Simulation summary

Br1 N1 Zr1, two-dimensional (2D) nanosheet, two layers, turned 180°, Br over N by PBE+D3(BJ) -> ionization potential (IP) 6.17 eV
InTe, sheet, two layers, turned 180°, Te over Te by r²SCAN+D4 -> ionization potential (IP) 5.45 eV
Ga1 S1 Sb1 Se2, two-dimensional (2D) nanosheet, two layers, turned 180°, Se over Sb by r²SCAN+rVV10 (remark: doubtful) -> ionization potential (IP) 5.35 eV
Bi2 Ge1 Te4, two-dimensional (2D) nanosheet, two layers, turned 180°, Te over Bi by LDA (remark: doubtful: the smearing may have much effect on the result) -> ionization potential (IP) 4.43 eV
MoSTe, sheet by HSE06 (remark: doubtful) -> ionization potential (IP) 4.84 eV
Bi1 Sb1 Se1 Te2, two-dimensional (2D) nanosheet, two layers, parallel, Te over Se by PBEsol+D3 (remark: doubtful) -> ionization potential (IP) 4.86 eV
Se1 Te1 W1, two-dimensional (2D) nanosheet by LAK (remark: doubtful) -> ionization potential (IP) 4.52 eV
Bi2 Se1 Te2, two-dimensional (2D) nanosheet by LDA (remark: doubtful) -> ionization potential (IP) 6.02 eV
Cr2 Se2 Te1, two-dimensional (2D) nanosheet by HSE06 (remark: doubtful) -> ionization potential (IP) 5.63 eV
Te2 W1, two-dimensional (2D) nanosheet by LDA -> ionization potential (IP) 4.96 eV
Bi2Se2Te, sheet, two layers, parallel, Se over Te by PBE0@PBE -> ionization potential (IP) 6.06 eV
ZrSSe, sheet, two layers, turned 180°, S over Zr by r²SCAN+rVV10 (remark: doubtful) -> ionization potential (IP) 6.27 eV